r2SCAN run on U2CaSrO8 (space group P2_1/m, no. 11) finished: shear modulus of elasticity = 60 GPa, Young's modulus of elasticity = 159 GPa
r2SCAN run on Cu3La3P4 (space group R-3m, no. 166) finished: theoretical density = 5.90 g/cc, energy relative to competing phases = 37 meV atom⁻¹, cohesive energy E_c = 4.82 eV atom⁻¹, D(E_F) = 0.07 per eV per atom
r2SCAN run on Zn3CdO4 (space group P3m1, no. 156) finished: ΔH_f = -1.48 eV atom⁻¹
r2SCAN run on AlInPd2 (space group P4/mmm, no. 123) finished: ΔH_f = -0.72 eV atom⁻¹
r2SCAN run on Sn3Th3Sr2C (space group P6_3/mcm, no. 193), (10-10) slab finished: E_surf = 0.88 J/m2
r2SCAN run on Cs2TeBrClF4 (space group P-1) finished: V/N = 28.1 Å3/atom
HSE06 run on HfAg2Rb2Te4 (space group P4_2/mcm, no. 132) finished: calculated E_g = 2.17 eV
HSE06 run on RhPr3Te4 (space group Cc, no. 9) (remark: 4f levels left out) finished: calculated E_g = 0.99 eV
r2SCAN+rVV10 run on Cs5HI4 (space group P4/m, no. 83), (121) slab, against: Si (remark: about 0.6 eV less on a face of like energy; the crystal distorts in a learned potential) finished: semilocal ionization energy = 4.16 eV, E_vac − E_CBM (semilocal DFT) = 0.68 eV
r2SCAN run on rhombohedral TiBaO3 (space group R3m, no. 160), (21-31) slab finished: E_surf = 1.15 J/m2
r2SCAN run on SnScTe2 (space group R-3m, no. 166) finished: magnetization M = 0.00 Bohr magnetons per atom
r2SCAN+rVV10 run on ScPb5KO12 (space group C2/m, no. 12) finished: shear modulus of elasticity = 29 GPa, Young's modulus of elasticity = 77 GPa